{"compound": "BaCuSi(11-20) surface", "space_group": "P-6m2, no. 187", "system": "10.3 Å film", "method": "AM05", "work function [eV]": 2.3}
{"compound": "Hf4O", "space_group": "Pm-3m, no. 221", "system": "zirconium substituting for hafnium (Zr_{Hf}) (14-fold site), 1 in 32", "method": "hybrid DFT (HSE06)", "density of states within about 0.4 eV of the Fermi level [states/eV per atom]": 0.513}
{"compound": "La2Rh4ZnGa3", "space_group": "P-4m2, no. 115", "system": "neutral gallium monovacancy (V_{Ga}) (5-fold site), 30-atom cell", "method": "r2SCAN+rVV10+SOC", "density of states within about 0.4 eV of the Fermi level [states/eV per atom]": 0.456}
{"compound": "SrLa2(10-11) surface", "space_group": "P-3m1, no. 164", "system": "15.5 Å film", "method": "DFT (r2SCAN)", "mean distance to the nearest neighbour [Å]": 3.677, "distance between the film's outermost nuclei [Å]": 13.75, "shortest distance between two atoms [Å]": 3.506}
{"compound": "K2TlPO4(100) surface", "space_group": "Imm2, no. 44", "system": "8.5 Å film", "method": "MACE-MPA-0 (machine-learned potential)", "surface energy [J/m²]": 0.5}
{"compound": "ordered Sn0.5Ge0.0625Si0.4375", "space_group": "P-4, no. 81", "system": "indium substituting for tin (In_{Sn}) (site 2 of 4), 1 in 16", "method": "vdW-DF3-opt1", "remark": "doubtful: it includes the strain energy of another functional's geometry", "substitution energy [eV]": 0.3}
{"compound": "ZnAl4As4Se", "space_group": "R3m, no. 160", "method": "MACE-MPA-0+D3(BJ) (machine-learned potential)", "lowest optical phonon at the zone centre (negative if imaginary) [cm⁻¹]": 45.35}
{"compound": "Y3Ru2Au", "space_group": "P4/mmm, no. 123", "method": "r2SCAN+D3(BJ)+SOC", "formation energy [eV per atom]": -0.6}
{"compound": "Ru2PtGa3", "space_group": "P4/mmm, no. 123", "system": "neutral gallium-on-ruthenium antisite (Ga_{Ru}), 24-atom cell", "method": "DFT (r2SCAN)", "mean outward shift of the defect site's first shell of neighbours [Å]": 0.128, "largest shift of a host atom [Å]": 0.273}
{"compound": "VO2", "space_group": "C2/m, no. 12", "method": "DFT-PBEsol", "net magnetic moment [μB per atom]": 0.3}
{"compound": "Sc8C3Se3O", "space_group": "R-3m, no. 166", "method": "DFT-PBEsol", "density of states within about 0.4 eV of the Fermi level [states/eV per atom]": 0.407}
{"compound": "IrRh(001) surface", "space_group": "Pmmn, no. 59", "system": "10.8 Å film", "method": "r2SCAN+SOC", "surface energy [J/m²]": 2.6}
{"compound": "Zr2WCrMo2", "space_group": "C2/m", "method": "TM", "volume [Å³ per atom]": 17}
{"compound": "Ti4Fe5Ga(101) surface", "space_group": "P4/mmm, no. 123", "system": "11.4 Å film", "method": "DFT (r2SCAN)", "remark": "doubtful", "theoretical band gap [eV]": 0.0}
{"compound": "LuSc3H4O4Se4", "space_group": "Cm, no. 8", "method": "DFT-PBEsol", "mean electron effective mass [electron masses]": 1.18}
{"compound": "NaLiTe(100) surface", "space_group": "P4/nmm, no. 129", "system": "9.0 Å film", "method": "sX-LDA", "remark": "doubtful: it includes the strain energy of another functional's geometry", "surface energy [J/m²]": 0.4}